[r2SCAN] one hydrogen atom introduced into the amorphous W₄N structure, mean across models, saddle point controlling the easiest unbounded migration path (remark: a learned potential made the glass): H–host nearest-neighbor distance = 1.77 Å, nearest-neighbour count of H = 3